Simulation summary

With transition-state theory on ωB97M-V//PBE0-D3(BJ), we obtain for the gas-phase reaction GeMe3(OEt) → GeHMe3 + MeCHO (remark: not checked against measurements) a log10 of the high-pressure rate constant in s⁻¹ (200 °C) of -15.5, a log10 of the high-pressure rate constant in s⁻¹ (300 °C) of -10.4 and a log10 of the high-pressure rate constant in s⁻¹ (400 °C) of -6.9.
Calculations on a Ga atom (with a share of the trapped electrons; neighbours O at 1.92, 2.04 and 2.27 Å; nearest metal Ga at 2.49 Å; 4.92 Å from the defect) at interstitial H (charge -1; as a hydroxyl; nearest metals Ga at 2.3 Å, Ga at 2.5 Å, Ga at 2.6 Å, Ga at 2.9 Å and Ga at 3.2 Å) in amorphous Ga2O3 with r2SCAN (remark: not checked against measurements; a learned potential made the glass; metals trap two of the electrons, and in HSE06 such forms are almost never as stable as charge +1; includes a lasting rearrangement of the glass; without the cell's charged background, about 0.2 eV higher per unit of positive charge; with the core hole its sign may differ) yield an initial-state Ga 1s binding-energy shift (relative to its element's mean in the defect-free film) of -0.41 eV and an initial-state Ga 1s binding-energy shift (relative to the same atom without the defect) of -0.51 eV.
Calculations on gaseous V(NH2)4 (name: tetraamidovanadium) with ωB97M-V without VV10//ωB97X-D3(BJ) yield a dipole moment of 0.01 D.
Calculations on the reaction O-Zr(C5H5)(NMe2)2* + H2O + H2O → O-Zr(C5H5)(NMe2)(OH)* + HNMe2 + H2O (co-reactant's ligand exchange; following O-H* + ZrCp(NMe2)3 → O-Zr(C5H5)(NMe2)2* + HNMe2; the grafted Zr is bonded to one O of the surface) on hydroxylated (101) surface of α-cristobalite SiO2, 4.9 OH nm⁻², all single silanols (1.63 nm² slab cell) with rev-vdW-DF2//r2SCAN+rVV10 (remark: not checked against measurements) yield a co-adsorption energy of both molecules before reaction (negative if bound) of -1.27 eV, a reaction energy (from the separated reactants to the separated products) of -0.48 eV, a reaction energy (from the separated reactants to the separated products, at the best site found) of -0.51 eV, a reaction energy (from the separated reactants to the adsorbed products, before desorption) of -1.33 eV and a desorption energy of both gaseous products of 0.85 eV.
With r2SCAN, we obtain for a Zn atom (bonded to 4 O at 1.91 to 2.05 Å) (the higher in coupling of 2 such) in amorphous InGaZnO_x (In/Ga/Zn molar ratio 1/3/6) (melt-quench model no. 4, without defects) (remark: such values missed their lab check; a learned potential made the glass) a quadrupole coupling C_Q of ⁶⁷Zn of 34.1 MHz and a field-gradient asymmetry η of 0.18.
With optB88-vdW//rev-vdW-DF2, we obtain for cyclo[CH(SiI3)CHCHCHCH]/CsCl-type RuSi(110) (Ru/Si termination) (remark: the same calculation in rev-vdW-DF2 missed its lab check) an adsorption energy (negative if bound) of -1.55 eV and a formation energy (against HI(g), SiH4(g), CH4(g) and H2(g)) of 2.16 eV.
Calculations on an H atom (neighbours In at 1.70 Å (which has 4 O), In at 2.03 Å (4 O); nearest O at 2.30 and 2.52 Å) at an O vacancy holding one H (charge -1; as H on metal; the missing O was bonded to 4 In; nearest metals Ga at 1.6 Å, In at 2.2 Å, In at 2.3 Å, In at 2.6 Å and In at 3.7 Å) in amorphous InGaO_x (In/Ga = 3/1) with HSE06 on r2SCAN geometries (remark: such values missed their lab check, which had only other elements; a learned potential made the glass; it may ionize in a larger cell; metals trap two of the electrons, and in HSE06 such forms are almost never as stable as charge +1) yield a quadrupole coupling C_Q of ²H of 0.085 MHz and a field-gradient asymmetry η of 0.15.
Calculations on the aqueous cleavage of the Ga-N bond of [Ga(OH)3-NH2]⁻ (a cluster model of GaN in an alkali) by F⁻ (extra explicit waters: 3, etchant: 1 M, path: new group binds to the metal first) with PBE0-D3(BJ)/SMD//B3LYP-D4 (remark: this method missed its lab check; continuum solvation is poor at so high a charge; the metal has fewer neighbors than in many solids, so may react far more easily than its film; the metal may hold too few waters; ωB97M-V's barriers on metals are below measured ones) yield a Gibbs energy barrier at 25 °C (largest rise from the reactants or any minimum reached first) of 43.6 kJ/mol and a log10 of the Eyring rate per bond in s⁻¹ (25 °C, 1 mol/L of etchant) of 5.1.
Calculations on a polar o-phase (Pca21) HfO2 (011) film with 8 layers of metal ions and vacuum on both sides (polar axis c, in-plane lattice relaxed, with areas as cut, with 1 × (OH⁻ added on the positive face and H⁺ added on the negative face) per 37 Å² cell) with r2SCAN+rVV10 (remark: not checked against measurements) yield a mean bond length in cation layer 7 (counted from the polarization's positive face) of 2.133 Å and a mean bond length in cation layer 8 (counted from the polarization's positive face) of 2.074 Å.
Calculations on GaN (P63mc) with Sn on 6.25% of the Ga sites (2.7×10²¹ cm⁻³) (periodic array of neutral dopants, at the undoped r2SCAN lattice) with r2SCAN (remark: not checked against measurements) yield a change from spin-orbit coupling in the Fermi level's depth in the band (undoped host with as many electrons in rigid bands) of -0.001 eV.
Calculations on dimethylaluminum chloride on clean Rh(111) (molecularly adsorbed at 1.01 per nm²) with r2SCAN+rVV10 (remark: partly dissociated, with a bond stretched by over 18%; at best metastable, as a reacted form is lower in r2SCAN+rVV10) yield a net Bader charge on the adsorbate of 0.55 e and a work function change on adsorption of -0.31 eV.
Calculations on F(i) migration in molybdenum (path: the lowest for long-range travel) with RPBE yield a migration barrier of 0.21 eV.
Calculations on Cu-terminated C2/m CuAl(001) with a flat, clean surface (cut with its top layer 1.33 Å above the next (Al/Cu) layer, primitive surface cell, cell with β = 125°) with r2SCAN + Boltzmann transport (remark: this method missed its lab check on pure metals) yield a diffuseness 1 - p of electron scattering (share of drift momentum lost, 0 if specular) of 0.453, an added resistivity times thickness per surface of a thick film (averaged over current directions) of 10.61 μΩ cm nm, an added resistivity times thickness per surface of a thick film (current along [010]) of 5.15 μΩ cm nm, an added resistivity times thickness per surface of a thick film (current along [100]) of 16.09 μΩ cm nm, a diffuseness 1 - p of electron scattering (share of drift momentum lost, 0 if specular) (before relaxation) of 0.446 and an added resistivity times thickness per surface of a thick film (if it were fully diffuse) of 23.45 μΩ cm nm.
With PBEsol ΔSCF on r2SCAN+rVV10 geometries, we obtain for a surface Ni atom (bonded to 4 Si, and to Cl of the adsorbate; 0.2 Å above the adsorbate-free surface's top heavy atom) beside reacted SiHCl3 (split into Cl2HSi (on Ni and Si) and Cl (on Si)) on bare NiSi(010), in the setting Pnma, whose b is the shortest axis (coverage 0.89 per nm²) (remark: its lab check passed, but had no case like this; the thin slab distorts; the surface is metastable, as it has a lower form; other products may be lower) a core-level Ni 2p3/2 binding-energy shift (relative to the substrate's own line) of -0.88 eV.
With ωB97X-D3(BJ), we obtain for the gas-phase addition MoO2I2 + NH3 → MoO(NH2)(OH)I2 a Hirshfeld charge on the Mo in the product of 0.78 e.
Calculations on the gas-phase dissociative electron attachment e⁻ + SnH(OMe)2 → SnH(OMe) + OCH3⁻ with CCSD(T)//ωB97X-D3(BJ) (remark: not checked against measurements) yield a thermochemical threshold energy at 0 K of 0.25 eV.
Calculations on a Zn atom (bonded to 4 O; 3.42 Å from the defect) at interstitial H (charge +1; as a hydroxyl; nearest metals In at 2.6 Å, In at 2.7 Å, Ga at 3.0 Å, Ga at 3.0 Å and Zn at 3.4 Å) in amorphous InGaZnO4 with HSE06 on r2SCAN geometries (remark: such values missed their lab check; a learned potential made the glass) yield a quadrupole coupling C_Q of ⁶⁷Zn of 25.0 MHz.
Calculations on the gas-phase dissociative ionization e⁻ + SnH3(SiMe3) → SnH2(SiMe3)⁺ + H + 2 e⁻ with PBE0-D3(BJ)//ωB97X-D3(BJ) (remark: not checked against measurements) yield a thermochemical threshold energy at 0 K of 9.62 eV.
With LAK on r2SCAN geometries, we obtain for an O atom (bonded to 4 In; 2.94 Å from the defect) at interstitial H (charge -1; as H on metal; nearest metals In at 1.9 Å, In at 1.9 Å, In at 2.7 Å, In at 2.7 Å and In at 3.4 Å) in amorphous In2O3 (remark: such values missed their lab check; a learned potential made the glass; usually not the lowest form at this charge; includes a lasting rearrangement of the glass; the sign means little, as η is near 1) a quadrupole coupling C_Q of ¹⁷O of -1.53 MHz.
With RPBE//r2SCAN+rVV10, we obtain for the reaction HfCp2Cl2 → C10H9Cl2Hf* + H* (by C-H scission; HfCp2Cl2 = dichlorobis(cyclopentadienyl)hafnium) on Ru (0001), bare (lateral cell area: 1.01 nm²) (remark: r2SCAN+rVV10 missed its lab check on barriers; a higher saddle may lie on the way; a lower path may exist; other bonds change too) an activation barrier (from the adsorbed state) of 0.32 eV, a transition-state energy (relative to the separated reactants) of 1.22 eV and a largest barrier from a minimum on the path itself of 0.14 eV.
With rev-vdW-DF2, we obtain for solid Zn2(C7H12NS2)4 (C7H12NS2 has SMILES CC1CCN(C(=S)[S-])CC1) (molecular solid, P-1, 1 f.u. per primitive cell) a density of 1.505 g/cm³.
With rev-vdW-DF2//r2SCAN+rVV10, we obtain for the etch step *ReBr2 + *Br → ReBr3(g) (the Re is an adatom, and takes Br from the terrace) on Re(0001) with its terrace covered by 3.8 Br per nm² (lateral cell area of 1.05 nm²) (remark: not checked against measurements; other bonds change too) an activation barrier of 0.90 eV and a reverse barrier (from the adsorbed products) of 0.05 eV.
With r2SCAN+rVV10, we obtain for one Bi atom on free-standing pristine monolayer GaS (remark: not checked against measurements; assumes that the spin changes freely) a barrier to pass through the sheet from where it lands of 3.53 eV.
With r2SCAN, we obtain for an O atom (neighbours In at 2.11 Å (which has 5 O), In at 2.15 Å (5 O), In at 2.19 Å (6 O); 2.65 Å from the defect) at an O vacancy holding one H (charge 0; as H on metal; the missing O was bonded to 3 In and 1 Zn; nearest metals In at 1.9 Å, Ga at 1.9 Å, In at 2.5 Å, In at 3.0 Å and Zn at 3.0 Å) in amorphous InGaZnO_x (In/Ga/Zn molar ratio 4/1/1) (remark: not checked against measurements; a learned potential made the glass; the structure isn't a minimum in HSE06; it may ionize in a larger cell; this form is never the stable one in HSE06) an isotropic ¹⁷O hyperfine coupling of -35.0 MHz, a principal ¹⁷O hyperfine value (smallest in size) of -21.2 MHz, a principal ¹⁷O hyperfine value (middle in size) of -21.4 MHz and a principal ¹⁷O hyperfine value (largest in size) of -62.2 MHz.
Calculations on an isolated pair of neutral Li atoms (lowest electronic state found, relative to the separate atoms) with scalar-relativistic MP2 (remark: not checked against measurements) yield an interaction energy (2.2 Å apart) of -0.452 eV.
With B2GP-PLYP-D3(BJ)//ωB97X-D3(BJ), we obtain for the formation of InBr3⁻ and neutral InBr3 by DEA to gaseous [InBr3]2 (remark: not checked against measurements) a thermochemical threshold energy at 0 K of -1.08 eV.
With r2SCAN on r2SCAN+rVV10 geometries, we obtain for a vacancy of O at the 180° domain wall on (010) in polar orthorhombic (Pca21) Hf0.5Zr0.5O2 (with the tetragonal pattern reversed and the polar layers in register, which is locally Pbca, cations ordered in planes that alternate along c, charge 0, defect at (0.25, 0.25, 0.25) of the non-polar parent's cell, 4-fold O site, one defect per 53 Å² of wall, wall moving with oxygen crossing the cation plane) (remark: not checked against measurements) a barrier for the wall to step through the defect (easier direction) of 0.822 eV, a barrier for the wall to step through the defect (harder direction) of 0.823 eV, a highest overall climb for the wall to pass the defect (easier direction) of 0.822 eV, a highest overall climb for the wall to pass the defect (harder direction) of 0.823 eV and a barrier for the same area of wall without the defect of 0.774 eV.
With r2SCAN with semicore states, we obtain for an O atom (bonded to 1 In, 1 Ga and 1 Zn at 1.83 to 2.16 Å) in amorphous InGaZnO_x (In/Ga/Zn molar ratio 4/2/3) (melt-quench model no. 3, without defects) (remark: such values missed their lab check; a learned potential made the glass) a quadrupole coupling C_Q of ¹⁷O of 2.85 MHz.
With r2SCAN, we obtain for vacancy-mediated gold diffusion in pentatitanium trisilicide (P6_3/mcm, No. 193) (substitutional on the Ti site, paired with a Ti vacancy, chemical potentials limited by the elemental phases or spontaneous vacancy formation, competing compounds neglected) (remark: this method missed its lab check; diffusion in real samples may be far faster) an activation energy of diffusion with equilibrium vacancies (Ti-rich) of 5.32 eV and an activation energy of diffusion with equilibrium vacancies (Si-rich) of 4.02 eV.
Calculations on the decomposition of adsorbed SiH4 to adsorbed SiH3 and adsorbed H on silicon-terminated tetragonal MoSi2(112) with 16.9 extra silicon atoms preadsorbed per square nanometer (simulation cell of 1.24 nm² in the surface plane) with r2SCAN+rVV10//rev-vdW-DF2 (remark: the same calculation in rev-vdW-DF2 missed its lab check on clean surfaces' barriers; the surface itself rearranges; the layer rearranges into a lower form than its reference; the layer has a lower arrangement that the search missed; counts from the reactant's rearranged layer) yield an activation barrier from the adsorbed reactant of 0.45 eV and a reverse activation barrier from the separately adsorbed products of 1.98 eV.
With ωB97M-V//ωB97X-D3(BJ), we obtain for the electron-impact fragmentation of Sc(NH2)2 gas into the positive ion Sc(NH2)⁺ and the negative ion NH2⁻ (remark: not checked against measurements; unsure, as CCSD(T) disagrees) a thermochemical threshold energy at 0 K of 9.18 eV.
With ωB97M-V//ωB97X-D3(BJ), we obtain for the gas-phase dissociation Sn(iPr)(NMe2)⁻ → Sn(NMe2) + iPr⁻ (remark: not checked against measurements) a dissociation energy at 0 K of 2.92 eV.